{"formula": "SiH2Cl adsorbed on the silicon-terminated (112) face of tetragonal WSi2 already carrying 9.6 silicon adatoms per square nanometer", "case": "surface cell area 1.24 nm²", "xc": "rev-vdW-DF2", "remark": "the surface itself rearranges", "shortest bond from adsorbate Si to surface Si [Å]": 2.37, "Si-H bond length within the adsorbate [Å]": 1.50, "Si-Cl bond length within the adsorbate [Å]": 2.11}
{"formula": "SiH3SiHSiH3 adsorbed on Si-terminated TaSi2(10-12) precovered with 15.7 F per nm²", "case": "1.53 nm² cell", "xc": "rev-vdW-DF2", "remark": "the surface itself rearranges; the layer rearranges into a lower form than its reference; the search may have missed a lower arrangement of the layer; may include a further rebuilding of the surface", "shortest bond from adsorbate Si to surface Si [Å]": 2.37, "longest Si-H bond length within the adsorbate [Å]": 1.50, "Si-Si bond length within the adsorbate [Å]": 2.36}